DFT results

monoclinic Ga2AlP3 in Pm, Sn_Al (site 1 of 2), substituted fraction x = 1/4 / PBEsol / substitutional energy: 2.0 eV
hexagonal vanadium digermanide in P6222 / PBEsol / formation enthalpy: -0.3 eV/atom
hexagonal SrPt2Ge in P63/mmc, (10-10)-oriented surface, 7.5-Å-thick slab / HSE06 / calculated E_gap: 0.0 eV
orthorhombic KPbF2Br in Cmcm, (100)-oriented surface, 5.9-Å-thick slab / r2SCAN / calculated lowest direct band-gap energy E_dir: 4.385 eV
tetragonal Ru3Pt2 in I4/mmm, neutral Ru_Pt, 25-atom cell, Pt-rich growth conditions / GAM / formation energy E_f: -0.2 eV
Mg2TiO4 in P4122, As substituting for Mg (6-fold site), 1 in 8 / HSE06 / calculated largest energy gap near the Fermi level: 2.169 eV / calculated HOMO-LUMO gap: 2.169 eV / net spin magnetic moment per cell: 1 μB / maximum site-projected spin moment: 0.733 μB
monoclinic KNaLi4Ag2I8 in Cm / PBEsol / volume: 36 A^3/atom
Mg2Hg2PbGe3As8 in C2 / HSE06 (remark: doubtful: it includes the strain energy of another functional's geometry) / excess enthalpy over a mechanical mixture of I-4 MgHgPb2As4 and I-4 MgHgGe2As4: 11.45 meV/atom
CaI2 in R-3m / r²SCAN+D3(BJ) / volume: 41 A^3/atom
monoclinic Mo2SSe2Te in Cm, two-dimensional crystal, 2-layer slab / r²SCAN+rVV10 (remark: doubtful) / electron affinity χ: 4.1 eV
H4CoO2Br2 in C2/m, neutral O interstitial, 27-atom cell / PBEsol / maximum host-atom displacement: 1.805 angstrom
rhombohedral AgSn2Sb in R-3m, (11-20)-oriented surface, 6.3-Å-thick slab / r2SCAN (remark: doubtful: the cell's symmetry or starting geometry may have kept it from a lower structure) / workfunction: 4.2 eV